formula & space group & theory & conduction-band effective mass parallel to the ab plane [m₀] \\
\hline
K3Ce3NpS8 & R-3m & r2SCAN+rVV10 & 5.2 \\